Simulation summary

ordered W0.5Mo0.5Si (P-3m1), (10-10) facet, slab thickness = 8.1 Å by PW91 -> density of states within about 0.2 eV of the Fermi level 0.658 states/eV per atom
Ta2CN (P3m1) by LDA -> density of states within about 0.2 eV of the Fermi level 0.579 states/eV per atom
hexagonal FeGe (P6/mmm), (10-10) surface, 15.6 Å film by r2SCAN -> density of states within about 0.2 eV of the Fermi level 0.539 states/eV per atom, spin polarisation near the Fermi level -12.21 %, largest spin moment on one atom 2.343 μB
ordered Hf0.5Ti0.5N (P4/mmm) by PBE -> density of states within about 0.2 eV of the Fermi level 0.384 states/eV per atom, mean Fermi velocity 7.733 10⁵ m/s
BiNa, (110) film, parent-cubic {100} orientation, thickness of about 7 Å, with replacement of the outermost sodium by rubidium by PBE (remark: doubtful) -> density of states within about 0.2 eV of the Fermi level 1.075 states/eV per atom
CeGeNi2Si (I4mm), (100) facet, slab thickness = 4.1 Å by PBE (remark: doubtful: the average over energy may be far from the value at the Fermi level itself, and can even change the other way) -> density of states within about 0.2 eV of the Fermi level 1.789 states/eV per atom
MoNTi (I41md) by PBE -> density of states within about 0.2 eV of the Fermi level 0.817 states/eV per atom
C2NbSi (P63mc) by PBEsol -> density of states within about 0.2 eV of the Fermi level 0.406 states/eV per atom
Fe2MnNi (P4/mmm), (110) facet, slab thickness = 3.4 Å by PBEsol -> density of states within about 0.2 eV of the Fermi level 1.351 states/eV per atom, spin polarisation near the Fermi level -39.14 %, largest spin moment on one atom 2.983 μB
Co3IrRu (I4mm), (110) facet, slab thickness = 7.4 Å by PBE -> density of states within about 0.2 eV of the Fermi level 1.396 states/eV per atom, spin polarisation near the Fermi level -26.74 %, largest spin moment on one atom 1.786 μB
B27 SiTi, (100) facet, slab thickness = 6.5 Å by PBEsol (remark: doubtful) -> density of states within about 0.2 eV of the Fermi level 0.593 states/eV per atom
NiAs-type IrSn, (10-10) facet, slab thickness = 13.8 Å by LDA -> density of states within about 0.2 eV of the Fermi level 0.461 states/eV per atom
S4SnV (C2/m) by r²SCAN+D3(BJ) -> density of states within about 0.2 eV of the Fermi level 0.306 states/eV per atom, spin polarisation near the Fermi level 87.36 %, largest spin moment on one atom 1.098 μB
NiAs-type FeTe by LDA -> density of states within about 0.2 eV of the Fermi level 1.098 states/eV per atom, spin polarisation near the Fermi level -40.63 %, largest spin moment on one atom 2.002 μB; vs measured: FeTe (P4/nmm): ordered moment = 2.3 μB (for Fe, approximate)
ordered Zr0.5Ti0.5N (Pmmn), (100) facet, slab thickness = 9.3 Å by PBE -> density of states within about 0.2 eV of the Fermi level 0.444 states/eV per atom
Ga2Y (P6/mmm), (11-20) facet, slab thickness = 8.5 Å by PBEsol -> density of states within about 0.2 eV of the Fermi level 0.786 states/eV per atom
VMoNi4 (C2/m), (110) surface, 9.8 Å film by r2SCAN -> density of states within about 0.2 eV of the Fermi level 0.902 states/eV per atom
α-B2Mo, (10-11) facet, slab thickness = 8.2 Å by PBEsol -> density of states within about 0.2 eV of the Fermi level 0.498 states/eV per atom
fluorite-type CoSi2, (311) facet, slab thickness = 8.0 Å by PBE -> density of states within about 0.2 eV of the Fermi level 0.517 states/eV per atom
ordered W0.5Mo0.5N (Imm2), (100) facet, slab thickness = 4.3 Å by PBE -> density of states within about 0.2 eV of the Fermi level 0.649 states/eV per atom
Ni4Pt3 (C2/m), (100) facet, slab thickness = 10.7 Å by PBE -> density of states within about 0.2 eV of the Fermi level 1.654 states/eV per atom, spin polarisation near the Fermi level -66.66 %, largest spin moment on one atom 0.849 μB
C4HfMo2Ti (C2/m), (010) facet, slab thickness = 6.2 Å by r2SCAN -> density of states within about 0.2 eV of the Fermi level 0.509 states/eV per atom
ordered Zr0.5Ti0.5Si (Pmc21), (010) facet, slab thickness = 10.4 Å by PBE -> density of states within about 0.2 eV of the Fermi level 0.745 states/eV per atom
MoTa, (100) film, t ≈ 10 Å, outermost Ta atoms replaced with Nb by vdW-DF-cx -> density of states within about 0.2 eV of the Fermi level 1.329 states/eV per atom
CoN3Th2 (Immm), (100) facet, slab thickness = 5.3 Å by r2SCAN -> density of states within about 0.2 eV of the Fermi level 0.581 states/eV per atom
Ga (Cmce) by PW91 -> density of states within about 0.2 eV of the Fermi level 0.205 states/eV per atom
CoFe (Pm-3m), (110) facet, slab thickness = 15.6 Å by LDA -> density of states within about 0.2 eV of the Fermi level 0.859 states/eV per atom, spin polarisation near the Fermi level -58.69 %, largest spin moment on one atom 2.697 μB
NiAs-type AuSn, (10-10) facet, slab thickness = 3.8 Å by PBEsol -> density of states within about 0.2 eV of the Fermi level 0.643 states/eV per atom
Mo2W (Fmmm), (010) facet, slab thickness = 4.4 Å by PBEsol -> density of states within about 0.2 eV of the Fermi level 1.033 states/eV per atom
BiC2V (P3m1), sheet, 1L nanosheet by PBE+D3(BJ) -> density of states within about 0.2 eV of the Fermi level 0.517 states/eV per atom
Cu2Ge2Sr (I4/mmm), (100) facet, slab thickness = 8.4 Å by PBE+D3(BJ) (remark: doubtful) -> density of states within about 0.2 eV of the Fermi level 0.419 states/eV per atom
TiVMnCo (P4mm), (110) surface, 4.1 Å film by PBEsol -> density of states within about 0.2 eV of the Fermi level 1.237 states/eV per atom, spin polarisation near the Fermi level -27.64 %, largest spin moment on one atom 1.304 μB